Formula	Space group	Method	Remark	Result	experimental value
K<sub>6</sub>BiH<sub>2</sub>Br	Pmn2<sub>1</sub>, No. 31	DD-RSH-CAM with spin-orbit coupling	-	calculated VBM–CBM gap 2.21 eV	-
BaHf<sub>2</sub>NbN<sub>5</sub>	Immm, No. 71	r2SCAN	-	V/N 13.5 A^3/atom	-
Mn3Si	Pm-3n	PBE	-	ρ<sub>calc</sub> 7.21 g/cm3; formation energy ΔE<sub>cp</sub> relative to the most competing phases 70 meV per atom; cohesive energy per atom 4.30 eV atom⁻¹; density of states at the Fermi level 1.26 per eV per atom	Mn3Si (β): density 6.6 g/cm³ (high-temperature form)
K<sub>4</sub>Li<sub>3</sub>As<sub>7</sub>Te<sub>7</sub>O<sub>42</sub>	P312, No. 149	r2SCAN+rVV10	-	V/N 12.9 A^3/atom	-
Mn<sub>2</sub>Co<sub>3</sub>NiGe<sub>2</sub>	P-4m2, No. 115	r2SCAN	-	largest atomic magnetic moment 3.40 Bohr magnetons; μ_0M_s 1.36 T; absolute value of the spin polarization at E<sub>F</sub> 100 %; energy advantage of parallel spin alignment over the best alternative arrangement 86 meV per magnetic atom	-
RbLiMn2P2	P4mm	r2SCAN+rVV10	-	largest atomic magnetic moment 3.64 Bohr magnetons; μ_0M_s 0.00 T; energy advantage of parallel spin alignment over the best alternative arrangement -523 meV per magnetic atom	-
LuRe<sub>2</sub>OsSi<sub>2</sub>	Amm2, No. 38	PBEsol	-	heat of formation -0.51 eV atom⁻¹	-
BaZnAs2	Imm2	HSE06	-	calculated VBM–CBM gap 0.36 eV	-
Y<sub>2</sub>NiWO<sub>7</sub>	Imma, No. 74	r2SCAN	the magnetic order is undecided	largest atomic magnetic moment 1.61 Bohr magnetons; μ_0M_s 0.18 T	-
NiV2S4	C2/m	r2SCAN	-	ρ<sub>calc</sub> 4.26 g/cm3; formation energy ΔE<sub>cp</sub> relative to the most competing phases 10 meV per atom; cohesive energy per atom 4.71 eV atom⁻¹; density of states at the Fermi level 0.22 per eV per atom	-
Li<sub>2</sub>Cu<sub>3</sub>Al	R-3m, No. 166	r2SCAN	-	ρ<sub>calc</sub> 4.56 g/cm3; cohesive energy per atom 3.21 eV atom⁻¹; density of states at the Fermi level 0.31 per eV per atom	-
BaSbO<sub>2</sub>(OH)<sub>3</sub>	P-1, No. 2	r2SCAN+rVV10	-	K<sub>0</sub> 54 GPa	-